triclinic In4Ga4P7As (P1), neutral phosphorus vacancy (site 3 of 7), 32-atom cell, from the pure elements by HSE06 (remark: doubtful: it includes the strain energy of another functional's geometry) → formation energy 2.5 eV
MgSnFeF6 (C2), neutral O interstitial, 27-atom cell, from the pure elements by GGA-PBEsol → formation energy -2.0 eV
rhombohedral ordered CdS0.8Se0.2 (R-3m), neutral sulfur vacancy (site 1 of 2), 30-atom cell, from the pure elements by HSE06 (remark: doubtful: it includes the strain energy of another functional's geometry) → formation energy 2.8 eV
Sn2Ge6Se7Te (Pm), neutral Ge-on-Sn antisite (site 1 of 2), 32-atom cell, from the pure elements by rev-vdW-DF2 (remark: doubtful: it includes the strain energy of another functional's geometry) → formation energy 0.2 eV
monoclinic SnSSe (C2), neutral antisite selenium on the sulfur sublattice, 36-atom cell, from the pure elements by MS0 (remark: doubtful: it includes the strain energy of another functional's geometry) → formation energy 0.1 eV
Fe7Pt3Ni2 (P2/m), neutral Fe vacancy (site 2 of 5), 24-atom cell, from the pure elements by r²SCAN → formation energy 1.7 eV
hexagonal GeSi2 (P6_3/mmc), neutral germanium vacancy, 36-atom cell, Si-rich by PET-OMat-S (machine-learned potential) → formation energy 2.5 eV
Ca5Sn3H (Fmmm), neutral Ca vacancy (4-fold site), 36-atom cell, from the pure elements by PET-OMAD-S (machine-learned potential) → formation energy 2.6 eV
monoclinic Ga3B5N4As4 (Cm), neutral antisite gallium on the arsenic sublattice (site 3 of 4), 32-atom cell, from the pure elements by rMS-RPBEl (remark: doubtful: it includes the strain energy of another functional's geometry) → formation energy 1.0 eV
hexagonal MgCr6P4 (P-6m2), neutral antisite chromium on the phosphorus sublattice (9-fold site), 33-atom cell, from the pure elements by r²SCAN (remark: doubtful: it includes the strain energy of another functional's geometry) → formation energy 3.6 eV
Cd4HgSeTe4 (Cm), neutral Cd vacancy (next to 1 Se and 3 Te), 30-atom cell, from the pure elements by GGA-PBEsol (remark: doubtful) → formation energy 2.4 eV
hexagonal TiMoCN (P6_3mc), neutral nitrogen vacancy, 32-atom cell, from the pure elements by SevenNet-l3i5 (machine-learned potential) → formation energy 1.8 eV